{"compound": "rhombohedral C2CrTa2", "space_group": "R-3m, rhombohedral", "method": "PW91", "remark": "doubtful: it includes the strain energy of another functional's geometry", "E_f [eV per atom]": -0.32}
{"compound": "orthorhombic As2Ga2InSb", "space_group": "Imm2, orthorhombic", "system": "-1% biaxial strain in the (001) plane", "method": "DFT (PBEsol)", "remark": "without LO-TO splitting", "highest-frequency Γ mode without LO–TO splitting [cm-1]": 259}